DFT results

[DFT (r2SCAN)] FSTb [P4/nmm]: rigidity modulus = 62.8 GPa, Young's modulus = 160 GPa, Poisson's ratio = 0.27, ρ_calc = 7.12 g/cm³, hydrostatic bulk modulus = 117 GPa, Ranganathan–Ostoja-Starzewski anisotropy index = 0.12 [observed: density = 7.04 g/cm³ (tetragonal PbFCl type, X-ray density)]
[r2SCAN+rVV10] As₂BaIn₂ [R3̄m]: rigidity modulus = 30.0 GPa, Young's modulus = 74.8 GPa, Poisson's ratio = 0.25, ρ_calc = 5.75 g/cm³, hydrostatic bulk modulus = 49.7 GPa, Ranganathan–Ostoja-Starzewski anisotropy index = 0.98
[DFT (r2SCAN)] Mg₆ScY [P4/mmm]: rigidity modulus = 30.8 GPa, Young's modulus = 75.0 GPa, Poisson's ratio = 0.22, ρ_calc = 2.47 g/cm³, hydrostatic bulk modulus = 44.1 GPa, Ranganathan–Ostoja-Starzewski anisotropy index = 2.0
[DFT (r2SCAN)] NbSi [Cmcm]: rigidity modulus = 106 GPa, Young's modulus = 271 GPa, Poisson's ratio = 0.27, ρ_calc = 6.55 g/cm³, hydrostatic bulk modulus = 195 GPa, Ranganathan–Ostoja-Starzewski anisotropy index = 0.45